Computed values

Q: What does r2SCAN+U give for Fe2Mo2O5F3 in Amm2?
A: The atomic volume is 11.8 Å³ per atom.

Task: estimate the DFT-r2SCAN result for Si3KrO6 in R-3m.
Answer: atomic volume 15.4 Å³ per atom